formula	space group	case	lab value	theory	result
(1 1 0) Mo6C5 surface	C2/m	slab thickness = 4.4 Å	-	r2SCAN meta-GGA	computed bandgap 0.0 eV
tantalum(IV) carbide	Immm	-	TaC (fcc, Fm-3m): density = 14.5 g/cm³	DFT (PBEsol)	lattice parameter along the a axis 3.140 Å; b 3.142 Å; c-axis length 4.446 Å; density 14.61 g/cm^3; average nearest-neighbor distance 2.221 Å; average distance from Ta to its 6 nearest neighbors 2.222 Å
CdHgScNa	P4mm	point defect Na_Cd⁰, 32-atom host supercell, chemical potentials taken from the elemental phases	-	DFT (PBEsol)	E_form 0.6 eV
NbTiHfN3	I4mm	point defect Nb_Ti⁰, supercell size: 30 atoms	-	WC	density of electronic states g(E) within roughly 0.4 eV on either side of the Fermi level 0.349 states/eV per atom